Calculated properties

When MoSSe (space group Cm) ((100) biaxial strain, ε = -2.4%) is calculated with optB88-vdW, the calculated smallest direct gap is 1.153 eV.

We ran optB88-vdW on ordered Mg0.375Hg0.625S0.875Se0.125 (space group P3m1) (remark: doubtful: the gap is so narrow that the bands may be crossed or inverted) and found that its calculated band gap is 0.06 eV.

We ran revPBE on a 2D sheet of VFeCl6 and found that its work function is 6.33 eV.

We ran r²SCAN on Na2O (space group Pn-3m) and found that its mean electron mass is 0.31 electron masses.